Calculated properties

Compound & Symmetry & System & Method & Remark & Result \\
\hline
a free-standing (010) film of 6 cation layers cut from polar orthorhombic (Pca21) ZrO2 & - & polar axis c, with 4 H2O taken up on each face per 27 Å² cell & PBEsol on r²SCAN+rVV10 geometries & the same calculation in r2SCAN+rVV10 missed its lab check; the bare film is only metastable & binding energy per adsorbed H₂O relative to the pristine film (negative for favorable binding) -1.163 eV \\
clean Ru(0001) surface & - & band of the umbrella of CH3 bonded to Si (one mode per cell) at the reacting site after the step SiHMe3 → SiMe3* + H*, cell area 1.0 nm² & r²SCAN+rVV10 & such values missed their lab check in r2SCAN+rVV10; the product may have lower forms & harmonic wavenumber 1240 cm-1; harmonic frequency ω of the deuterated analog (D for H) 972 cm-1 \\
Rh & Fm-3m & solute W on the (111) surface, unreconstructed, with the B step (close-packed, with a triangular microfacet), on the vicinal (332) surface with terraces 12.3 Å wide, one W per 8.0 Å of step, with W in place of a top-layer Rh atom at the step's foot & RPBE on rescaled PBEsol geometries & - & W site moment, m(W) 0.0 μ_B \\
diffusion of the pair of substitutional Ta and a vacancy on Si sites in bulk tetragonal MoSi2 & - & - & RPBE & the same calculation in r2SCAN missed its lab check & migration energy barrier 1.15 eV \\
subsurface H_i in W(100) & - & 1.2 H atoms/nm², lowest-energy site within 2.15 Å below the surface & rev-vdW-DF2 & - & h_H above the clean-surface top atomic plane -1.23 Å; shortest d(H–W) 1.79 Å; partial charge on H from Bader analysis -0.51 e \\
Zr on Si's site near the interface of Hf0.5Zr0.5O2/SiO2 on Si(001) & - & lower Si(001)/a-SiO₂ interface (interface 4), 2.5 Å into the a-SiO₂, site bonded to 4 O & r2SCAN & one site in one model; shallow levels aren't counted & charge state stable for all Fermi levels in the Si band gap 0.00 e \\
Mo((CH3)3CN)2(N(CH3)2)2 adsorbed on Mo(321) precovered with 16.2 B per nm² & - & surface cell area 1.67 nm² & r²SCAN+rVV10//rev-vdW-DF2 & the same calculation in rev-vdW-DF2 missed its lab check on clean surfaces; an adsorbed state may be short-lived; the clean surface was searched harder than the layer & adsorption energy difference from the bare surface (positive if weaker) 0.93 eV \\
Si dangling bond (backed by two C and one O) with added H near the interface of SiO2 on 3C-SiC(001) & - & 0.8 Å into the 3C-SiC from interface 2 & HSE06 & one site in one model; a lower structure may be missing; this method missed its lab check & binding energy (positive if bound) relative to interstitial H 3.5 Å into the 3C-SiC (Fermi level at the VBM of 3C-SiC) -0.18 eV; binding energy (positive if bound) relative to interstitial H 3.5 Å into the 3C-SiC (Fermi level at mid-gap of 3C-SiC) 2.04 eV; binding energy (positive if bound) relative to interstitial H 3.5 Å into the 3C-SiC (Fermi level at the CBM of 3C-SiC) 2.99 eV \\